Computed values

compound; system; method; quadrupole coupling eQVzz/h of ¹⁷O [MHz]; net spin on the atom (in its Voronoi cell) [electrons]
m-hafnium dioxide; carbon-for-oxygen substitution adjacent to a carbon-for-oxygen substitution (C_{O}–C_{O}), charge +1, spin 1/2, on the O site with 3 Hf at a mean 2.08 Å and the O site with 3 Hf at a mean 2.08 Å, about C1 symmetry, nucleus: O with 4 Hf at 2.10 to 2.29 Å, 3.63 Å from the atom with the most spin; r2SCAN on HSE06 geometries; 0.73; 0.017
alpha-quartz silicon dioxide; arsenic-for-silicon substitution adjacent to an oxygen vacancy defect (As_{Si}–v_{O}), charge 0, spin 1/2, about C1 symmetry, nucleus: O with 2 Si at 1.62 Å, 1.62 Å from the atom with the most spin, the lower in isotropic coupling's size of 2 such; r2SCAN on HSE06 geometries; -4.96; 0.056